Calculated properties

formula; space group; system; functional; remark; result
Y2Ir3Si5; Ibam; structure optimized with r2SCAN, axes chosen so that b > a > c; DFT-PBEsol; -; average Fermi velocity 3.60 ×10⁵ m/s
first intermediate in the aqueous cleavage of the Si-N bond of Si(NH2)3-N(SiH3)2 (a cluster model of silicon nitride) by HF with HCl; -; "3 further explicit waters, etchant at 1 mol/L, its parts already together, associative path; at this point: adduct"; B3LYP-D4/C-PCM; -; "Si–N distance to the leaving group 1.728 Å; length of the new Si-O bond 1.895 Å; new bond–leaving group bond angle 94 °"
baddeleyite-type (P21/c) Hf0.5Zr0.5O2 with 12.5% Nb substitution and 3.12% charge-compensating vacancies, both as a share of cation sites; -; stress-free, Zr14Hf13Nb4O64 SQS supercell, one configuration; HSE06 on r2SCAN+rVV10 geometries; not checked against measurements; calculated band-gap energy (counting any defect levels) 4.6 eV
interstitial hydrogen close to the interface between Al2O3 and Al0.25Ga0.75N(0001); -; 3.8 Å from interface 1 into the amorphous Al2O3 layer, Ga-polar Al0.25Ga0.75N(0001) in contact with a-Al2O3, +1 charge state bonded to 1 O, -1 charge state bonded to 2 Al; HISS; "one site in one model; its depth differs with its charge; the same calculation in HSE06 missed its lab check"; trap energy ET − EV for the +1/-1 transition, with respect to the Al0.25Ga0.75N valence band 3.47 eV
isolated system of one neutral titanium atom and one neutral vanadium atom; -; ΔE = E_pair − ΣE_atom, lowest electronic state identified; scalar-relativistic Hartree-Fock; not checked against measurements; interaction energy at a separation of 1.8 Å 4.521 eV
reaction Ru(C6H6)* → Ru(cyclo[CCHCHCHCHCH])* + H* on Ru/Si-terminated CsCl-type RuSi(110); -; -; rev-vdW-DF2; -; "d(C–H) at the transition state for the bond being cleaved 1.67 Å; rigid-slab imaginary frequency at the first-order saddle point, given as a positive number 694 cm^-1; net atomic Bader charges summed over the adsorbate in the transition state -0.38 e; ZPE difference between transition state and initial state -0.18 eV"
V_O near the a-HfO2/a-InGaZn4O7 interface; -; 5.1 Å deep in the a-InGaZn4O7 layer measured from interface 2, bonded to 2 Ga and 2 Zn; DFT-HSE06; "one site in one model; one charge is only metastable; the glass itself may hold the carrier; the defect moves or rebonds away from this site; a lower structure may be missing; this method missed its lab check; includes rebonding"; mass-weighted distortion ΔQ (+2/0) 17.4 amu^½ Å
OH-terminated amorphous HfO2 (6.7 OH nm⁻²); -; "reaction O-H* + HfCp2Me2 → O-Hf(C5H5)Me2* + CpH (HfCp2Me2 = bis(cyclopentadienyl)dimethylhafnium) at a full inhibitor layer of acetic acid (bound by AcOH + OH* → C2H3O2* + H2O; 6.7 per nm²), less one molecule per cell,, supercell area of 1.19 nm²"; ωB97M-V//r2SCAN+rVV10; "not checked against measurements; a surface atom is drawn up, over an unknown barrier; from a constrained structure, not a true saddle; one patch of a glass that a learned potential made"; "ETS − E(separated reactants) 1.69 eV; activation barrier relative to the adsorbed state 2.55 eV; TS energy on the inhibited surface relative to that on the uninhibited surface, each at its best site 1.64 eV"
surface reaction Si2H6_ads → SiH3SiH2_ads + H_ads on Ru(0001) with 5.9 × 10¹⁴ cm⁻² of preadsorbed O; -; A = 1.02 nm²; harmonic transition-state theory on rev-vdW-DF2; "this method missed its lab check on clean surfaces' barriers; an adsorbate has partly split"; log₁₀(k_−1/s⁻¹), reverse step, per site with θ = 1 for each reacting adsorbate, T = 300 °C 12.7
ZrO2 (polar orthorhombic, No. 29) doped with Gd and Nb on 6.25% and 6.25% of the cation sites respectively; -; 0 GPa, one Zr28Gd2Nb2O64 quasirandom supercell, spatially uniform +P to −P switching, tetragonal pathway; r2SCAN+rVV10; 4f levels left out; "volume per cation site (TS) 34.32 Å^3; calculated band-gap energy (at the transition state) 3.8 eV"
amorphous SiO2 (4.1 OH/nm²); -; etch step (*O)3Si(OH) + H2O(g) → (*O)2Si(OH)2 + *OH (H2O breaking the Si-O back bond), Si site with initial Si–O bond lengths of 1.60, 1.63, 1.64 and 1.64 Å, cell area 1.45 nm²; ωB97M-V//r2SCAN+rVV10; "r2SCAN+rVV10 missed its lab check on barriers; a higher saddle may lie on the way; one patch of a glass that a learned potential made; one site of one small amorphous model; the surface is metastable, as it has a lower form"; "Ea from the adsorbed state 1.64 eV; transition-state energy vs. reactants at infinite separation 1.07 eV; Eb,rev 1.95 eV"
organosilicate glass (SiCOH) with two methyl groups to three Si (modelled as Si27C18O45H54); -; one HF molecule, at one cell's bottleneck, centred 2.19 Å from the nearest atom of the undisturbed glass, closest contact H to H 1.87 Å; r2SCAN on r2SCAN+rVV10 geometries; "not checked against measurements; the glass is a bond-switching model; a lower path may be missing"; "activation energy for permeation, from the gas phase to the top of the easiest path through the glass -0.12 eV; diffusion activation energy ED (maximum along the most favourable pathway through the glass, measured from the most stable site) 0.33 eV"
bond cleavage in C2H6* yielding C2H5* and H* on the Mo/N-terminated (001) facet of β-phase Mo2N; -; -; harmonic transition-state theory on rev-vdW-DF2; this method missed its lab check on barriers; "log10 of the forward rate constant in s⁻¹ at 200 °C 5.9; log10 of the forward rate constant in s⁻¹ at 300 °C 6.9; log10 of the forward rate constant in s⁻¹ at 400 °C 7.6; log₁₀(k_−1/s⁻¹), reverse step, per site with θ = 1 for each reacting adsorbate, T = 300 °C 5.9; common logarithm of the reaction probability per molecule striking the surface from the gas at 300 °C -5.1"
C; Fd-3m; Mg on C's site, charge 0, spin 1, about C3v symmetry, nucleus: C with 4 C at 1.54 to 1.56 Å, 2.53 Å from the atom with the most spin, mean of 3 alike; r2SCAN on HSE06 geometries; -; site spin magnetisation (Voronoi-cell integration) 0.011 electrons
CH3C* dissociation into CH3* and C* on the Al-terminated Al3Ta(110) surface; -; -; harmonic transition-state theory on r2SCAN+rVV10//rev-vdW-DF2; the same calculation in rev-vdW-DF2 missed its lab check on barriers; "log10 of the forward rate constant in s⁻¹ at 200 °C -7.9; log10 of the forward rate constant in s⁻¹ at 300 °C -4.2; log10 of the forward rate constant in s⁻¹ at 400 °C -1.6"
aqueous conversion of [Fe(OH)3(H2O)3] (distorted octahedral, sextet) to [Fe(OH)3(H2O)] (tetrahedral, sextet); -; water gained or lost referenced to the liquid; r2SCAN-D4/SMD//B3LYP-D4 with no outer waters; not checked against measurements; standard free energy change ΔG° at 25 °C -15.5 kJ mol⁻¹
amorphous In-Ga-O with In:Ga = 1:1; -; "O atom (neighbours In at 2.14 Å (which has 6 O), In at 2.16 Å (4 O), In at 2.21 Å (5 O); 2.85 Å from the defect) at an O vacancy (charge +1; the missing O was bonded to 2 In and 1 Ga; nearest metals In at 2.1 Å, In at 2.3 Å, Ga at 3.3 Å, In at 3.4 Å and In at 3.6 Å)"; LAK on r2SCAN geometries; "not checked against measurements; a learned potential made the glass; it may ionize in a larger cell; this form is never the stable one in HSE06"; "A_iso(¹⁷O) -62.6 MHz; ¹⁷O HFC tensor principal value of least magnitude -53.4 MHz; intermediate-magnitude principal component of the oxygen-17 hyperfine interaction -53.6 MHz; ¹⁷O hyperfine principal value (largest in magnitude) -80.8 MHz"
a-InGaZnO4 obtained at a quenching rate of 3 K ps⁻¹; -; O atom (bonded to 1 In, 1 Ga and 1 Zn at 1.84 to 2.22 Å), melt-quench model no. 3, without defects; HSE06 on r2SCAN geometries; "such values missed their lab check; a learned potential made the glass"; NQCC C_Q for ¹⁷O -2.94 MHz
a stack of pseudomorphic Si0.75Ge0.25 on Si(001); -; interface 1; HISS; not checked against measurements; conduction band offset (CBM of Si less that of Si0.75Ge0.25) -0.05 eV
β-Si3N4(0001) (NH2: 6.0 nm⁻², NH: 6.0 nm⁻²); -; "band of the bend of NH bonded to two Si (the 2nd highest in wavenumber of 3 such; one mode per cell) at the reacting site after the step N-H* + SiMe3Cl → N-SiMe2Cl* + CH4, simulation cell of 1.5 nm²"; rev-vdW-DF2; "such values missed their lab check in r2SCAN+rVV10; the product may have lower forms"; harmonic normal-mode frequency 1192 cm^-1
CH3CHNH on Rh(111); -; -; r2SCAN+rVV10//rev-vdW-DF2; "the same calculation in rev-vdW-DF2 missed its lab check; the slab's lower magnetic state isn't used"; "Ead (negative = bound) -1.88 eV; formation energy relative to CH4(g), NH3(g) and H2(g) 1.18 eV"
gas-phase dissociation GeH2(tBu)⁻ → GeH(tBu)⁻ + H; -; -; ωB97M-V//ωB97X-D3(BJ); not checked against measurements; dissociation energy D_0 3.04 eV
hydroxyl-terminated α-Al2O3(0001) at a bridging OH coverage of 15.3 nm⁻²; -; "Al atom (in C3H7AlO; bonded to O, and to 3 O of the surface) of the adsorbed product of the step O-H* + O-AlMe(OiPr)* → (O)2Al(OiPr)* + CH4 (earlier: AlMe2(OiPr) monomer binds at O-H and loses Me as CH4), 0.73 nm⁻² coverage"; HSE06 ΔSCF on r2SCAN+rVV10 geometries; "its lab check passed, but had no case like this; the product may have lower forms"; ΔBE(Al 2p3/2) vs. the substrate peak 0.18 eV
pristine W(110); -; "surface W atom (bonded to 10 W, and to O of the adsorbate; 0.1 Å above the adsorbate-free surface's top heavy atom; one of 3 alike) beside reacted NO (split into N (on W) and O (on W)), 0.88 nm⁻² coverage"; r2SCAN on r2SCAN+rVV10 geometries; other products may be lower; "Bader charge on W in the ground state 0.32 e; q_Bader(W) with the core hole (hole charge included) -0.23 e; difference between the highest and lowest initial-state W 4f7/2 shifts of like atoms 0.29 eV"
a shorted capacitor of tetragonal (P4mm) KNbO3 (001) between Ru-ended RuAl(001) electrodes; -; 17 cation planes thick, ending in KO, CsCl-type RuAl strained to fit the film, abrupt single-domain model, planes counted from the interface that the polarization points away from; r2SCAN+rVV10; "not checked against measurements; the electrode is strained by up to 5.8%"; "out-of-plane component of the cation–anion relative polar displacement for cation layer 7 0.09 Å; out-of-plane component of the cation–anion relative polar displacement for cation layer 8 0.14 Å; out-of-plane component of the cation–anion relative polar displacement for cation layer 9 0.09 Å; out-of-plane component of the cation–anion relative polar displacement for cation layer 10 0.14 Å; out-of-plane component of the cation–anion relative polar displacement for cation layer 11 0.08 Å; out-of-plane component of the cation–anion relative polar displacement for cation layer 12 0.14 Å"
cyclo[CH(CH2CH3)CH2CH2CH2CH2]* → cyclo[C(CH2CH3)CH2CH2CH2CH2]* + H* on the Si-terminated (111) surface of CoSi2; -; -; RPBE//rev-vdW-DF2; -; transition-state energy relative to the gas-phase reactant 1.84 eV
vapor-phase elimination of atomic O from (COF)2 to give CFCFO; -; parent molecule: oxalyl fluoride; CCSD(T)//ωB97X-D3(BJ); "not checked against measurements; a ground state's spin is unsure"; bond strength (BDE, 0 K) 7.64 eV
cubic BAs; -; hydrogen interstitial defect, defects of charge -1, ignoring scattering from mobile carriers; HSE06 (partly with r2SCAN force constants) + T-matrix and Boltzmann transport; "the same calculation in r2SCAN missed its lab check on dopants that give free carriers; from a small supercell, whose images affect the defect strongly"; "critical defect concentration for a 10% drop in κL at 300 K 7.6e+17 per cm³; critical defect concentration for a 50% drop in κL at 300 K 7.8e+18 per cm³"
gas-phase reaction SiPh(OMe)3 + NH3 → SiPh(NH2)(OMe)2 + MeOH; -; -; r2SCAN-D4//PBE0-D3(BJ); not checked against measurements; enthalpy of reaction at 298 K 48.3 kJ mol⁻¹
Ge(100)-(2×1), with one H on each dimer atom; -; "etch step (*Ge)GeF3 + HF(g) + H2O(g) → *GeH + GeF4(g) + H2O(g) (HF breaking the last Ge-Ge back bond, with H2O as the proton's relay; once the site has reacted with 2 HF), 1.28 nm² cell"; rev-vdW-DF2//r2SCAN+rVV10; "r2SCAN+rVV10 missed its lab check on barriers; may include the relief of strain in an etched pit"; energy barrier for the back reaction from the adsorbed product complex 0.95 eV
isolated system of one neutral silicon atom and one neutral zinc atom; -; ΔE = E_pair − ΣE_atom, lowest electronic state identified; scalar-relativistic PBE0; not checked against measurements; "interaction energy at a separation of 0.2 Å 8015.0 eV; interaction energy at a separation of 0.25 Å 5034.7 eV; interaction energy at a separation of 0.3 Å 3291.0 eV; interaction energy at a separation of 0.35 Å 2223.9 eV; interaction energy at a separation of 0.4 Å 1544.1 eV; interaction energy at a separation of 0.45 Å 1106.5 eV"
CHNH2(a) → CNH2(a) + H(a) on the Si-terminated (111) face of NiSi2; -; -; rev-vdW-DF2; this method missed its lab check; reaction barrier measured from the adsorbed reactant 1.48 eV